Calculated properties

HISS predicts that YLiS2 (No. 141) has a theoretical E_g of 3.41 eV.
DFT (r2SCAN) predicts that a neutral vacant fluorine site in TiZnF6 (No. 225) (32-atom cell) has a mean radial displacement of the defect's first coordination shell (positive outward) of 0.059 angstrom and a largest atomic shift in the host crystal of 0.219 angstrom.
DFT (r2SCAN) gives a (110) slab of Cu2RuSc8 (No. 12) (13.4 Å film) a density of electronic states g(E) within roughly 0.2 eV on either side of the Fermi level of 0.899 states/eV per atom.
hybrid DFT (HSE06) predicts that the (110) surface of BaAu2 (I41/amd) (6.3 Å film) has a theoretical E_g of 0.00 eV.
DFT (r2SCAN) gives a (001) slab of WNiO4 (No. 14) (5.0 Å film) an electron affinity (EA) of 4.96 eV.
SevenNet-l3i5 (machine-learned potential) predicts that scandium incorporated on the tantalum sublattice in WC-type TaN (1 in 18) has a ΔE_sub of -0.99 eV.
DFT (r2SCAN) predicts that a (111) slab of MnRb2I6 (No. 225) (19.2 Å film) has a magnetic moment of 0.33 Bohr magnetons per atom.
DFT (r2SCAN) predicts that MoW3Rh8 (Cm) has a density of electronic states g(E) within roughly 0.4 eV on either side of the Fermi level of 0.698 states/eV per atom and a mixing energy relative to MoRh2 and WRh2 in the Cmcm structure of -0.141 meV per atom.
DFT-PBEsol predicts that Al6Ir2Nb3Ta (No. 156) has a density of electronic states g(E) within roughly 0.4 eV on either side of the Fermi level of 0.529 states/eV per atom and a mixing energy relative to Ta2IrAl3 and Nb2IrAl3 in the P63/mmc structure of 0.906 meV per atom.
DFT (r2SCAN) gives Zn substituting for In in Pt4In (C2/c) (1 in 6) a length of lattice vector a of 6.929 angstrom, a unit-cell edge length b of 14.02 angstrom, a unit-cell parameter c of 4.150 angstrom, a ⟨d⟩ from the doped site to its 13 NNs of 2.855 angstrom and a volumetric strain based on volume per atom of -1.059 %.
rev-vdW-DF2 predicts that lanthanum incorporated on the scandium sublattice in Ir7Sc4Ge6 (No. 229) (1 in 8) has a density of electronic states g(E) within roughly 0.4 eV on either side of the Fermi level of 0.411 states/eV per atom.
DFT-PBEsol predicts that Cd substituting for Cu in Cu2In2S3Te (C2) (1 in 8) has a theoretical HOMO-LUMO gap of 0.000 eV.
PBEsol+D3(BJ) gives a (11-20) slab of AlCdAsSe (No. 160) (6.2 Å film) an electron affinity (EA) of 4.33 eV.
DFT (r2SCAN) gives a (001) slab of NaCl-type NpN (9.6 Å film) (remark: doubtful: it includes the strain energy of another functional's geometry) a specific surface energy of 1.14 J m⁻².
DFT (r2SCAN) predicts that silicon incorporated on the phosphorus sublattice (4-fold site) in Zn2Ag2Sr3P4 (No. 164) (1 in 16) has a length of lattice vector a of 4.281 angstrom, a unit-cell parameter c of 15.49 angstrom, a ⟨d⟩ from the doped site to its 4 NNs of 2.481 angstrom and a volumetric strain based on volume per atom of 0.283 %.
r²SCAN+SOC predicts that CuRh3Ca2Sb4 (No. 115) has a density of electronic states g(E) within roughly 0.4 eV on either side of the Fermi level of 0.509 states/eV per atom.